## cobalt (Co) [P6_3/mmc], (20-21) slab, vicinal, unreconstructed, terrace plane: (10-11), terrace termination: short d_12, edge termination: 2nd lowest PBEsol energy, min. CN: 6 (Co)
r²SCAN+rVV10 on rescaled PBEsol geometries results
remark: not checked against measurements
vacuum work function: 4.45 eV
measured: Co (hcp, P63/mmc): work function = 5 eV

## 2-ML-thick Cu film grown pseudomorphically on W(110)
RPBE results
remark: the added element's arrangement is assumed
vacuum work function: 4.03 eV

## titanium nitride (TiN) [Fm-3m], (332) slab, bulk-terminated steps on Ti-terminated (111) terraces, most stable edge termination in PBEsol at chemical potentials midway between the elemental limits, lowest-coordinated atom Ti (CN = 3), N excess of 0.67 per step period versus bulk plus terraces
RPBE on rescaled PBEsol geometries results
remark: not checked against measurements
vacuum work function: 4.14 eV
measured: TiN (Fm-3m): work function = 4.5 eV

## Cu [Fm-3m], cleavage through a sheet of Ga on Cu sites in the (100) plane, 3.92 Ga per nm² or 1 per 4 primitive cells of the plane, neutral cell, cut between atomic planes 1.79 Å apart, with Ga on the relaxed surface after cleaving
DFT-r2SCAN results
vacuum work function (of the face with Ga): 4.54 eV

## graphene under 1.5% of biaxial tension
rev-vdW-DF2 results
vacuum work function: 4.52 eV

## iridium (Ir) [Fm-3m], (110) slab, no reconstruction
LDA on rescaled PBEsol geometries results
remark: not checked against measurements
vacuum work function: 5.30 eV
measured: Ir (fcc, Fm-3m): work function = 5.42 eV (single crystal, (110) face, field emission retarding potential)

## Rh [Fm-3m], cleavage through a sheet of interstitial H in the (111) plane, 5.33 H per nm² or 1 per 3 primitive cells of the plane, neutral cell, cut between atomic planes 2.19 Å apart, with H on the relaxed surface after cleaving
DFT-r2SCAN results
remark: r2SCAN probably overstates the clean faces' magnetism
vacuum work function (of the face with H): 5.22 eV

## Cr-doped Al(111) with 0.25 ML Cr substituted in the surface layer
DFT-PBEsol results
remark: the added element's arrangement is assumed
vacuum work function: 4.18 eV